With HSE06+BSE, we obtain for CuAgB2S4 (I-4) a BSE refractive index at 589 nm of 2.884.

Calculations on AlN (Fm-3m) (-1% biaxial strain in the (111) plane) with HSE06+BSE yield a BSE refractive index at 589 nm of 2.362. Experimentally, unstrained AlN (wurtzite, P63mc) has a refractive index of 2.15 (300 K, infrared).

Calculations on Al2InBN4 (P-42m, No. 111) with HSE06+BSE yield a BSE refractive index at 589 nm of 2.434.

With HSE06+BSE, we obtain for rock salt MgSe (Fm-3m, No. 225) (-4.5% strain applied along the [111] axis) a BSE refractive index at 589 nm of 2.765. In the lab, unstrained MgSe (rock salt, Fm-3m) shows a refractive index of 2.44 (at 589 nm).

With HSE06+BSE, we obtain for CaO (Pm-3m, No. 221) a BSE refractive index at 589 nm of 2.215. In experiments on CaO (Fm-3m), the refractive index is 1.838 (free lime in clinker).

With G0W0+BSE, we obtain for SrSiN2 (I-42d, No. 122) (in the SrGeN2 lattice) a BSE refractive index at 589 nm of 2.324.

Calculations on Mg2HfO4 (Fd-3m) (at 4 GPa) with HSE06+BSE yield a BSE refractive index at 589 nm of 1.934.

Calculations on Al7GaN8 (Cmmm, No. 65) ((001) in-plane biaxial strain of +2%) with HSE06+BSE yield a BSE refractive index at 589 nm of 2.393.

Calculations on Ba6HfO8 (Fm-3m) with G0W0+BSE yield a BSE refractive index at 589 nm of 2.075.

Calculations on MgGeN2 (R-3m, No. 166) ((10-10) in-plane biaxial strain of -2%) with HSE06+BSE yield a BSE refractive index at 589 nm of 2.460.

Calculations on MgI2 (I-42d, No. 122) with HSE06+BSE yield a BSE refractive index at 589 nm of 2.130.

With HSE06+BSE, we obtain for ilmenite SnZnO3 a BSE refractive index at 589 nm of 2.131.

With HSE06+BSE, we obtain for BAs (R-3m, No. 166) (in the BP lattice) a BSE refractive index at 589 nm of 3.353. Experiment gives unstrained BAs (zincblende, F-43m) a refractive index of 3.29 (298 K).

Calculations on AlBN2 (R3m, No. 160) (external pressure of 3 GPa) with HSE06+BSE yield a BSE refractive index at 589 nm of 2.230.

Calculations on ZnMgGeSe4 (I-4, No. 82) with G0W0+BSE yield a BSE refractive index at 589 nm of 2.732.

Calculations on AlAgSiSe4 (I-4, No. 82) (+2% strain applied along the [001] axis) with HSE06+BSE yield a BSE refractive index at 589 nm of 2.842.

With HSE06+BSE, we obtain for pyrochlore Hf2Lu2O7 a BSE refractive index at 589 nm of 2.065.

With G0W0+BSE, we obtain for sinoite (Si2N2O) ((100) in-plane biaxial strain of +1.6%) a BSE refractive index at 589 nm of 1.851. Experimentally, unstrained Si2N2O (sinoite, Cmc21) has a refractive index of 1.74 (at 589 nm, least principal value).

Calculations on SiC (P3m1, No. 156) with G0W0+BSE yield a BSE refractive index at 589 nm of 2.654. In the lab, SiC (trigonal) shows a refractive index of 2.654 (293 K).

Calculations on Y2BaO4 (Cmcm, No. 63) (in the BaLa2O4 lattice) with G0W0+BSE yield a BSE refractive index at 589 nm of 2.053.

With HSE06+BSE, we obtain for GaTlMg2Li2O6 (C2, No. 5) a BSE refractive index at 589 nm of 2.079.

Calculations on NaHS (P21/m, No. 11) with HSE06+BSE yield a BSE refractive index at 589 nm of 2.071.

Calculations on Mg6GeO8 (Fm-3m) (at 3 GPa) with G0W0+BSE yield a BSE refractive index at 589 nm of 1.737.

Calculations on RbK3Br4 (Cmmm, No. 65) with HSE06+BSE yield a BSE refractive index at 589 nm of 1.809.